crystal & system & method & remark & thermochemical reaction threshold ΔE(0 K) [eV] \\
\hline
gas-phase dissociative ionization e⁻ + SiCl(NMe2)3 → SiCl(NMe2)2⁺ + NMe2 + 2 e⁻ & - & PBE0-D3(BJ)//ωB97X-D3(BJ) & not checked against measurements & 9.84 \\
the gas-phase dissociative ionization e⁻ + (SiF3)2O → SiF3O⁺ + SiF3 + 2 e⁻ & parent molecule: hexafluorodisiloxane & CCSD(T)//ωB97X-D3(BJ) & not checked against measurements & 19.16 \\
gas-phase dissociative electron attachment e⁻ + GeMe3(tBu) → GeMe3⁻ + tBu & - & ωB97M-V//ωB97X-D3(BJ) & not checked against measurements & 1.86 \\
gas-phase EI fragmentation pathway TiCl2(OH)2 + e⁻ → TiCl(OH)2 + Cl⁺ + 2e⁻ & - & ωB97M-V//ωB97X-D3(BJ) & not checked against measurements & 16.85 \\
dissociative electron ionisation of isolated Ru(O2CH)2 (products: Ru(O2CH), rearranged O2CH⁺, 2 e⁻) & - & ωB97M-V//ωB97X-D3(BJ) & not checked against measurements & 11.93 \\
formation of the ZrH⁺/H⁻ ion pair in electron collisions with free ZrH2 molecules & - & ωB97M-V//ωB97X-D3(BJ) & not checked against measurements & 8.71 \\
the gas-phase dissociative ionization e⁻ + Sr(OH) → Sr + OH⁺ + 2 e⁻ & - & PBE0-D3(BJ)//ωB97X-D3(BJ) & not checked against measurements & 17.03 \\
the gas-phase dissociative ionization e⁻ + TaMeCl4 → TaCl4⁺ + CH3 + 2 e⁻ & - & r²SCAN-D4//ωB97X-D3(BJ) & not checked against measurements & 9.28 \\
the gas-phase dissociative ionization e⁻ + B(SH)3 → B(SH)2⁺ + SH + 2 e⁻ & - & CCSD(T)//ωB97X-D3(BJ) & not checked against measurements & 11.23 \\
gas-phase ion-pair formation e⁻ + SiMe(CF3) → Si(CF3)⁺ (rearranged) + CH3⁻ + e⁻ & - & B2GP-PLYP-D3(BJ)//ωB97X-D3(BJ) & not checked against measurements & 9.78 \\
formation of the HfF⁺/F⁻ ion pair in electron collisions with free HfF2 molecules & - & r²SCAN-D4//ωB97X-D3(BJ) & not checked against measurements; the spin-orbit correction may lower a closed shell slightly too much & 10.59 \\
GeI + Br⁻ channel of DEA to gaseous GeBrI & - & PBE0-D3(BJ)//ωB97X-D3(BJ) & not checked against measurements & 0.13 \\
gas-phase EI fragmentation BCl2(PH3) + e⁻ → [BCl(PH3)]⁺ + Cl + 2e⁻ & - & PBE0-D3(BJ)//ωB97X-D3(BJ) & not checked against measurements & 11.38 \\
dissociative electron attachment to gas-phase SnH2Cl yielding SnH2⁻ + Cl & - & ωB97M-V//ωB97X-D3(BJ) & not checked against measurements & 1.72 \\
electron-impact ion-pair formation from gas-phase SiH(NiPr2) yielding SiH⁻ and rearranged NiPr2⁺ & - & B2GP-PLYP-D3(BJ)//ωB97X-D3(BJ) & not checked against measurements & 7.94 \\
gas-phase EI fragmentation AlF2Cl + e⁻ → [AlF2]⁺ + Cl + 2e⁻ & - & ωB97M-V//ωB97X-D3(BJ) & not checked against measurements & 13.62 \\
Co(CO)2(NO)⁻ + CO channel of dissociative attachment to Co(CO)3(NO) in the gas phase & - & PBE0-D3(BJ)//ωB97X-D3(BJ) & not checked against measurements & -0.31 \\
gas-phase dissociative electron attachment e⁻ + ZnCl2(SMe2) → ZnCl(SMe2) + Cl⁻ & - & r²SCAN-D4//ωB97X-D3(BJ) & not checked against measurements & 0.99 \\
the gas-phase ion-pair formation e⁻ + SiHClBr → SiHCl⁺ + Br⁻ + e⁻ & - & PBE0-D3(BJ)//ωB97X-D3(BJ) & not checked against measurements & 8.60 \\
the gas-phase dissociative electron attachment e⁻ + MoO3 → MoO2 + O⁻ & - & B2GP-PLYP-D3(BJ)//ωB97X-D3(BJ) & not checked against measurements & 4.75 \\
the gas-phase dissociative electron attachment e⁻ + Ga(OMe)3 → Ga(OMe)2⁻ + OCH3 & - & PBE0-D3(BJ)//ωB97X-D3(BJ) & not checked against measurements & 1.34 \\
gas-phase EI fragmentation pathway TiCl3(OCH2CF3) + e⁻ → TiCl2(OCH2CF3) + Cl⁺ + 2e⁻ & - & B2GP-PLYP-D3(BJ)//ωB97X-D3(BJ) & not checked against measurements & 16.97 \\
gas-phase EI fragmentation NCl2 + e⁻ → [NCl]⁺ + Cl + 2e⁻ & - & ωB97M-V//ωB97X-D3(BJ) & not checked against measurements & 12.77 \\
gas-phase ion-pair formation e⁻ + Ru(C6H6)(C4H6) → Ru(C6H6)⁻ + 1,3-C4H6⁺ + e⁻ & ligand: butadiene & ωB97M-V//ωB97X-D3(BJ) & not checked against measurements & 11.85 \\